Calculated properties

low quartz (SiO2), substitutional Y impurity at the Si site, charge state +1, total spin 1, approximate point group C1 | DD-PBE0 on HSE06 geometries (remark: a lower, rearranged state exists) | total net spin on oxygen atoms: 2.01 electrons | total net spin on silicon atoms: 0.00 electrons | total net spin on yttrium atoms: -0.01 electrons
wurtzite ZnO, missing Zn atom, -1 charge state, S = 1/2, symmetry close to Cs | PBEsol on HSE06 geometries | total net spin on oxygen atoms: 0.86 electrons | total net spin on zinc atoms: 0.14 electrons